Simulation summary

| Formula | Case | Functional | Remark | Result |
|---|---|---|---|---|
| dissociation of adsorbed CH<sub>3</sub>CHCH<sub>2</sub> into adsorbed CH<sub>2</sub>CHCH<sub>2</sub> and H on Mo(321) | - | r2SCAN+rVV10//rev-vdW-DF2 | not checked against measurements | reaction energy with each species adsorbed separately -0.90 eV |
| hydrogenated amorphous silicon carbide (SiC:H) with 42% H (modelled as Si40C44H60) | reaction Si-H + H2O → Si-OH + H2 of one molecule with one Si-H bond, at one 1.49 Å bond picked for a low transition state, with the attacked Si bonded to H at 1.49, C at 1.86, C at 1.90 and C at 1.92 Å, and the leaving H to 1 Si | r2SCAN+rVV10 | barely checked against measurements; the glass is a bond-switching model; probably about 0.2 eV too low, to judge by coupled cluster on molecules | transition-state energy relative to the gas-phase molecule and pristine glass 1.19 eV; E<sub>a</sub> (from the molecule's lowest state next to the bond) 1.61 eV |
| amorphous InGaZnO4 (cooled at 3 K/ps) | O atom (bonded to 1 In, 1 Ga and 2 Zn; 3.02 Å from the defect) at an O vacancy holding one H (charge -1; as H on metal; the missing O was bonded to 1 In and 2 Ga; nearest metals Ga at 1.6 Å, In at 1.6 Å, Ga at 2.2 Å, In at 3.1 Å and Ga at 3.6 Å) | r²SCAN | not checked against measurements; a learned potential made the glass; metals trap two of the electrons, and in HSE06 such forms are almost never as stable as charge +1; without the cell's charged background, about 0.2 eV higher per unit of positive charge; with the core hole its sign may differ | initial-state ΔBE(O 1s) vs. the O mean in the defect-free film 0.02 eV; O 1s binding energy shift in the initial-state approximation, relative to the same atom without the defect -0.11 eV |
| perovskite cell of 8 CaTiO<sub>3</sub> units with 7 of its titanium atoms replaced by hafnium | constant-strain, single-domain values at 0 K for one stress-free quasirandom P-1 structure, pseudocubic axes ordered a ≤ b ≤ c | r2SCAN+rVV10 with PBEsol's Born charges and ε∞ | this method missed its lab check; r2SCAN+rVV10 overestimates undoped CaTiO3's permittivity | static relative permittivity ε<sub>r</sub> (lowest principal value) 33.4; intermediate principal static dielectric constant 34.0; maximum principal static relative permittivity 47.4 |
| uncovered Ru(0001) compared with hydroxyl-covered monoclinic ZrO<sub>2</sub>(-111), bridging OH density 4.5 nm⁻² | initial uptake of tricarbonyl(trimethylenemethane)ruthenium after the inhibitor acetylacetone (enol) (100 Pa; a layer with a one-molecule gap in each cell wherever it stays), 10 Pa precursor partial pressure | transition-state theory on optB88-vdW//r2SCAN+rVV10 (no better than guessing on published processes) | r2SCAN+rVV10 missed its lab check on sticking probabilities; first steps on ideal surfaces, not a film's selectivity; the limits are for a further step that takes 1 s or no time; this approach missed its lab check on selectivity; uptake on Ru(0001) is rough; uptake on ZrO2 may be too low | lower bound on log10 of the ratio of uptake rates, Ru(0001) to ZrO<sub>2</sub>, at 150 °C 14.0; lower bound on log10 of the ratio of uptake rates, Ru(0001) to ZrO<sub>2</sub>, at 250 °C 11.7; lower bound on log10 of the ratio of uptake rates, Ru(0001) to ZrO<sub>2</sub>, at 350 °C 9.9; upper limit of the common logarithm of the uptake rate on Ru(0001) divided by that on ZrO<sub>2</sub>, 150 °C 18.0; upper limit of the common logarithm of the uptake rate on Ru(0001) divided by that on ZrO<sub>2</sub>, 250 °C 15.8; upper limit of the common logarithm of the uptake rate on Ru(0001) divided by that on ZrO<sub>2</sub>, 350 °C 13.3 |
| GeH4 adsorbed on Si(111), with one H on each top Si atom | coverage 0.87 per nm², intact | HSE06-D3//r2SCAN+rVV10 | not checked against measurements | adsorbate binding energy E<sub>b</sub> (more negative = stronger binding) -0.22 eV |
| H<sub>2</sub>PO<sub>4</sub>⁻-assisted reaction Si(OH)<sub>3</sub>-OSiH<sub>3</sub> + H2O (aq, Si-O cleavage, SiO<sub>2</sub> cluster model) | explicit solvation by 3 further H2O, 1 mol dm⁻³ etchant, associative mechanism as an alternative to the lowest route found | LC-ωPBE-D3(BJ)/SMD//B3LYP-D4 | this method missed its lab check | Gibbs energy of activation at 25 °C taken as the largest increase from the reactants or any preceding minimum 68.3 kJ/mol |
| bare Ru(0001) | band of the symmetric Ru-F stretch of F bonded to three Ru (one mode per cell) at the reacting site before the step F* + BF2* → BF3 (earlier: BF3 dissociates at its bond to F), 1.0 nm² cell | rev-vdW-DF2 | not checked against measurements | absolute IR intensity A per cell (E-field perpendicular to the surface) 5.1 km/mol |
| the aqueous reaction H2O + GeH2(OH)(SiH3) → H2 + GeH(OH)2(SiH3) | undissociated molecules at 1 mol/L in pure water, no explicit solvent | ωB97M-V/SMD//B3LYP-D4 | checked against only a few measurements | ΔG at 25 °C -17.8 kJ/mol; electronic reaction energy -5.4 kJ/mol |
| gaseous SiF2(OSiH3) | name: difluoro(siloxo)silicon | ωB97X-D3(BJ) | - | zero point energy (ZPE) 0.988 eV; lowest harmonic frequency 36 cm^-1; highest vibrational frequency in the harmonic approximation 2283 cm^-1 |
| Σ5 (310)[001] symmetric tilt coincidence-site-lattice boundary in CsCl-type IrAl with S occupying the Ir site | most energetically favourable site, 1 impurity atom per 0.85 nm² | r²SCAN | - | d<sub>min</sub>(S-Ir) at the S solute 2.36 Å; d<sub>min</sub>(S-Al) at the S solute 2.53 Å; net Bader charge of the S solute -0.83 e; Voronoi atomic volume of segregated S 16.2 Å3 |
| gaseous MoH2Cp2 | 10 Pa in 100 Pa of N2 | unimolecular rate theory on PBE0-D3(BJ) | the same calculation in ωB97M-V missed its lab check on main-group rates; the fastest channel needs a change of spin, so may be far slower | log10 of an upper bound on the total one-step unimolecular decomposition rate in s⁻¹ at 100 °C -6.5; log10 of an upper bound on the total one-step unimolecular decomposition rate in s⁻¹ at 200 °C -1.9; log10 of an upper bound on the total one-step unimolecular decomposition rate in s⁻¹ at 300 °C 1.2; log10 of an upper bound on the total one-step unimolecular decomposition rate in s⁻¹ at 400 °C 3.3; lower bound on the temperature at which the total one-step unimolecular decomposition rate reaches 0.01 s⁻¹ 195 °C |
| low-density a-SiO<sub>2</sub> | reaction Si-O + HF → Si-F + H-O of one molecule with one Si-O bond, attack on Si bonded to 4 O, cleaving one 1.63 Å bond to O that bridges 2 Si at 160°, site chosen for low product energy | r2SCAN on r2SCAN+rVV10 geometries | the same calculation in r2SCAN+rVV10 missed its lab check on reaction energies; the glass is a bond-switching model | ΔE<sub>r</sub> with respect to the isolated gas molecule and the empty glass host (exothermic if < 0) -0.82 eV |
| *CH<sub>3</sub>CHO → *CH<sub>3</sub>CO + *H on the Co/Si-terminated CoSi<sub>2</sub>(110) facet | - | RPBE//rev-vdW-DF2 | - | E<sub>a</sub> from the adsorbed reactant 0.83 eV; apparent activation energy relative to the gas-phase reactant -0.10 eV |
| OH-terminated m-HfO<sub>2</sub>(001) (7.6 bridging OH nm⁻²) | surface O atom (bonded to 2 Hf, and to Hf of the adsorbate; 0.7 Å below the adsorbate-free surface's top heavy atom) beside the adsorbed product of the step O-Hf(NEtMe)3* + H2O → O-Hf(NEtMe)2(OH)* + HNEtMe (earlier: Hf(NEtMe)4 binds at O-H and loses NEtMe as HNEtMe), coverage 0.95 × 10¹⁴ cm⁻² | r2SCAN on r2SCAN+rVV10 geometries | the product may have lower forms | Bader atomic charge q(O) in the electronic ground state -1.32 e; final-state partial charge on O from Bader analysis, including the charge of the core hole -0.80 e |
| amorphous oxide of In and Zn in the atomic ratio 1:3 | Zn atom (neighbours O at 2.08, 2.09, 2.12, 2.12 and 2.18 Å; H at 1.89 Å; nearest metal Zn at 2.82 Å; 1.89 Å from the defect) at interstitial H (charge 0; as H on metal; nearest metals Zn at 1.9 Å, Zn at 2.2 Å, Zn at 2.7 Å, Zn at 2.7 Å and Zn at 2.9 Å) | LAK on r2SCAN geometries | a learned potential made the glass; the isotropic part lacks core polarization; this form is never the stable one in HSE06 | A<sub>iso</sub>(⁶⁷Zn) -26.1 MHz; principal ⁶⁷Zn hyperfine coupling constant of smallest magnitude -15.2 MHz; intermediate-magnitude ⁶⁷Zn A-tensor principal component -30.6 MHz; largest-magnitude principal value of the ⁶⁷Zn hyperfine tensor -32.6 MHz |